Simulation summary

Compound & Space group & Case & Functional & Remark & Result \\
\hline
the gas-phase dissociative ionization e⁻ + SiH2(SiMe3) → SiH2⁺ + SiMe3 + 2 e⁻ & - & - & B2GP-PLYP-D3(BJ)//ωB97X-D3(BJ) & not checked against measurements & thermodynamic energy threshold E$_{thr}$ at 0 K 11.50 eV \\
Al$_{2}$NiSc & Cmcm & - & PBEsol & not checked against measurements & a-axis Drude plasma energy squared 22.0 eV²; square of the intraband plasma energy along the b axis 15.0 eV²; squared Drude plasma frequency (ħω_p)² along c 9.12 eV² \\
S at the asymmetric Σ75 52.2° GB with planes (3 $\bar{4}$ 0)/(2 $\bar{1}$1 10) in face-centred cubic Cu & - & most stable arrangement found, 2.09 solute atoms per nm² & LAK + Landauer transport & the same calculation in r2SCAN missed its lab check on pure metals' clean boundaries; the solute changed the boundary's structure & excess specific resistance relative to the clean boundary 0.232 fΩ m²; ASR (area-specific resistance) 0.434 fΩ m²; ⟨R⟩, average electron reflection probability 33.6 %; Landauer–Büttiker conductance per unit area 0.7746 ×10¹⁵ S/m² \\
bulk solid SbI$_{3}$ & - & molecular crystal, space group R$\bar{3}$, Z = 2 in the primitive cell & r2SCAN-D4//rev-vdW-DF2 & the same calculation in rev-vdW-DF2 missed its lab check on differences between like compounds; the crystal's bond lengths may be wrong, to judge by measurements; the molecule's bonding changes as it leaves the crystal & magnitude of the static lattice energy (vibrations neglected) 95.7 kJ/mol; sublimation enthalpy ΔH$_{sub}$ at 298 K 90.9 kJ/mol; DFT-D4 dispersion term in the electronic sublimation energy 41.4 kJ/mol \\
CH$_{3}$NCHC(CH$_{2}$)OH_ad → CH$_{3}$NCHC(CH$_{2}$)O_ad + H_ad on δ-Ni$_{2}$Si (100) (Ni-terminated, axes b < a < c) & - & - & r2SCAN+rVV10//rev-vdW-DF2 & the same calculation in rev-vdW-DF2 missed its lab check & intrinsic activation energy of the surface step, from the adsorbed reactant 0.98 eV; apparent activation energy relative to the gas-phase reactant -1.41 eV \\
gas-phase dissociative electron attachment e⁻ + Ti(NCO)(OMe)3 → Ti(NCO)(OMe)2 + OCH3⁻ & - & - & r2SCAN-D4//ωB97X-D3(BJ) & not checked against measurements & thermodynamic energy threshold E$_{thr}$ at 0 K 2.73 eV \\
gas-phase reaction Hf(CH3)2Cp2 + Si(OH)(NH2)3 → Hf(OSi(NH2)3)(CH3)Cp2 + CH4 & - & second reactant: a molecular model of a silanol on nitride; surface modeled: silicon nitride & PW6B95-D3(BJ)//ωB97X-D3(BJ) & not checked against measurements & activation enthalpy at 298 K relative to the separated reactants on the singlet surface 2.0 kJ/mol \\
Ru(C2H5)Cp(CO)2 adsorbed on Ru(0001) precovered with 7.5 H per nm² & - & slab cell with a surface area of 1.59 nm² & rev-vdW-DF2 & this method missed its lab check on clean surfaces & chemisorption or physisorption energy (negative if bound) -2.60 eV; E$_{ads}$ − E$_{ads}$(clean surface), positive if weaker 0.21 eV \\
gaseous Ge(SH)2 & - & name: bis(sulfanyl)germanium & ωB97X-D3(BJ) & - & zero-point energy correction 0.538 eV; harmonic wavenumber of the lowest-frequency vibration 151 cm-1; largest harmonic wavenumber 2752 cm-1 \\
polar o-ZrO$_{2}$ co-doped with cation-site Ta (12.5%) and anion-site N (6.25%) & - & 0 GPa, Zr$_{28}$Ta$_{4}$O$_{60}$N$_{4}$ quasirandom supercell, single configuration, single domain, 1-axis on the long axis, 3-axis on the polarization vector as defined from cubic fluorite & PBEsol & not checked against measurements & piezoelectric constant e$_{33}$ -1.34 C m⁻²; piezoelectric constant e$_{31}$ -1.80 C m⁻²; piezoelectric constant e$_{32}$ -1.79 C m⁻²; piezoelectric constant e$_{15}$ -0.36 C m⁻²; piezoelectric constant e$_{24}$ 0.84 C m⁻² \\
V$_{2}$C & Pbcn & crystal structure from r2SCAN, cell edges a, c, b in order of increasing length & r2SCAN + Boltzmann transport with a constant mean free path & this method missed its lab check & apparent carrier concentration from the magnitude of the mean Hall coefficient at 295 K 1.22 ×10²² cm⁻³; μ$_{Hall}$/ℓ (T = 295 K, MFP ℓ in nm) 2.61 cm²/(V s) \\
amorphous GaZnO_x (Ga/Zn = 1/1) & - & O atom (neighbours Ga at 1.83 Å (which has 4 O), Ga at 1.94 Å (4 O), Zn at 2.05 Å (4 O); 2.64 Å from the defect) at an O vacancy (charge +1; the missing O was bonded to 2 Ga and 1 Zn; nearest metals Ga at 1.6 Å, Ga at 1.8 Å, Zn at 2.5 Å, Ga at 3.0 Å and Zn at 3.3 Å) & r²SCAN & a learned potential made the glass; this form is never the stable one in HSE06 & l = 0 component of the spin population in the atom's PAW augmentation sphere 0.010 electrons; α minus β p-electron population in the atom's PAW sphere 0.114 electrons \\
silicon oxidation by aqueous H$_{2}$O$_{2}$ in the cluster approximation (Si-Si bond of SiH(OH)$_{2}$-SiH$_{3}$) & - & multistep oxidation in 1 M etchant with 3 extra explicit solvent waters & ωB97M-V/SMD//B3LYP-D4 & this method missed its lab check & Gibbs energy change ΔG for forming the prereaction complex from the separated reactants at 25 °C 19.0 kJ/mol; relative Gibbs free energy of TS1 (Si-O bond forming and 3 H transfers, 25 °C, separated reactants set to zero) 75.6 kJ/mol; Gibbs free energy change for forming the intermediate adduct from the separated reactants at 25 °C 41.5 kJ/mol; Gibbs free energy of TS2 (Si–O bond formation, Si–Si and O–O bond cleavage, 2 H transfers) relative to the separated reactants at 25 °C 98.7 kJ/mol; ΔG of the product complex vs. separated reactants (25 °C) -537.3 kJ/mol \\
surface decomposition of CH$_{2}$CC* to CHCC* + H* on the Si termination of tetragonal-phase MoSi$_{2}$(112) & - & - & harmonic transition-state theory on rev-vdW-DF2 & this method missed its lab check on barriers & log10 of the forward rate constant in s⁻¹ at 200 °C 4.8; log10 of the forward rate constant in s⁻¹ at 300 °C 6.2; log10 of the forward rate constant in s⁻¹ at 400 °C 7.3; log10 k$_{b}$ (s⁻¹ per site, unit coverages) at 300 °C 1.9 \\
gas-phase reaction MoCl(OiPr)4 → Mo(OiPr)4 + Cl & - & - & a collision-limit estimate on ωB97M(2)//PBE0-D3(BJ) & not checked against measurements; a ground state's spin is unsure & upper bound on log10(k∞/s⁻¹) at 200 °C -20.5; upper bound on log10(k∞/s⁻¹) at 300 °C -14.0; upper bound on log10(k∞/s⁻¹) at 400 °C -9.3 \\
dissociative electron attachment to gas-phase Si$_{2}$F$_{6}$ yielding SiF$_{3}$⁻ + SiF$_{3}$ & - & parent molecule: hexafluorodisilane & PBE0-D3(BJ)//ωB97X-D3(BJ) & not checked against measurements & thermodynamic energy threshold E$_{thr}$ at 0 K 1.24 eV \\